Compound	Space group	Case	Functional	Result
molybdenum dioxide	-	thin (100)-oriented layer, ca. 9 Å thick, outermost oxygen exchanged for sulfur	PW91	work function 5.44 eV
Ag₂In₅	C2/m, no. 12	(001)-oriented surface, d_slab = 7.1 Å	r²SCAN	theoretical band gap 0.00 eV